Compound	Space group	Method	net magnetic moment μ [Bohr magnetons per atom]
Ag₂ZnSiTe₄	I-4	r²SCAN+rVV10	0.0